Simulation summary

[SevenNet-l3i5 (machine-learned potential)] Y3AsTe2 (space group P-3m1), La_Y (next to 3 As and 3 Te), 1 out of 12: substitution energy = -0.28 eV
[DFT (LDA)] ordered Zr0.75Ti0.25O2 (space group Fmm2), Bi_Zr (4-fold site), 1 out of 6 (remark: doubtful: it includes the strain energy of another functional's geometry): substitution energy = 8.41 eV
[DFT-PBEsol] orthorhombic ruthenium diboride, Pt_Ru, 1 out of 8: substitution energy = 1.82 eV
[DFT-PBEsol] LiCo6Ge6 (space group P-31m), Ga_Ge (site 3 of 3), 1 out of 18: substitution energy = 0.25 eV
[DFT-r2SCAN] La2Ir3Ga (space group R-3m), Pt_Ir, 1 out of 12: substitution energy = -0.65 eV
[SevenNet-l3i5 (machine-learned potential)] SrIrBN (space group P4/nmm), C_N, 1 out of 8: substitution energy = 3.44 eV
[DFT-r2SCAN] Nb2Mo3N5 (space group P-6m2), S substituting for N (site 3 of 3), 1 in 20: substitution energy = 1.20 eV
[r²SCAN+D3(BJ)-ATM] H6AlO4I (space group C2/c), Te substituting for I, 1 in 4 (remark: doubtful: it includes the strain energy of another functional's geometry): substitution energy = 2.59 eV